rev-vdW-DF2 predicts that the Hf_Si defect 2.1 Å beneath the Sc-terminated (010) surface of ScSi (c shortest, b longest axis, Hf relaxes away from the substitutional position) (remark: this method missed its lab check on pure metals; a host atom moved far off its site; reference state: run without spin, though it may be magnetic) has an energy change on moving the impurity to this site from an equivalent site 5.4 Å below the surface of -0.56 eV.
PBEsol on rescaled r²SCAN geometries (VASP) gives Ti on B's site at the coherent twin boundary on (111) in BAs (space group F-43m) (a rotation twin, charge +1) (remark: not checked against measurements; uncertain by about 0.005 eV from the potential step across the fault) a dopant segregation energy at the site closest to the fault plane, taken from the side of the polar fault with the lower dopant energy, negative values meaning segregation is favored of 0.125 eV and a dopant segregation energy at the most favorable site near the fault, taken from the side of the polar fault with the lower dopant energy, negative values meaning segregation is favored of -0.238 eV.
r²SCAN+rVV10 on rescaled rev-vdW-DF2 geometries predicts that one Mg atom filling a single Si vacancy 2.6 Å beneath the Si/Ti-terminated (0001) facet of Ti₅Si₃ (remark: the same calculation in rev-vdW-DF2 missed its lab check on pure metals; the slab may have a lower magnetic state; run without spin, though it may be magnetic; reference state: run without spin, though it may be magnetic) has an energy change on moving the impurity to this site from an equivalent site 5.1 Å below the surface of -0.19 eV.
BEEF-vdW on rescaled rev-vdW-DF2 geometries gives one Pd atom filling a single Si vacancy in the uppermost plane of the Co/Si-terminated CoSi (100) facet (remark: the same calculation in rev-vdW-DF2 missed its lab check on pure metals) an energy change on moving the impurity to this site from an equivalent site 4.4 Å below the surface of -0.91 eV.
r2SCAN gives Ca_Ti at the unstable stacking fault along the 1/3[1̄21̄0] slip path on (101̄0) in Ti (space group P6₃/mmc) (remark: not checked against measurements; this method probably overstates the magnetism) an E_seg at the site nearest the fault plane, negative for binding of -0.460 eV.